DFT results

| compound | system | theory | remark | molybdenum–hydrogen bond length [angstrom] | Mo-Mo bond length (min) [angstrom] | maximum Mo–Mo bond length [angstrom] | Mo–P(ads) bond length [angstrom] |
|---|---|---|---|---|---|---|---|
| clean Mo(110) | surface Mo atom (bonded to H and 10 Mo, and to P of the adsorbate; level with the adsorbate-free surface's top heavy atom; one of 3 alike) beside reacted PH3 (split into P (on Mo) and 3 × H (on Mo)), coverage 0.89 per nm² | r2SCAN+rVV10 | other products may be lower | 2.01 | 2.68 | 3.29 | 2.37 |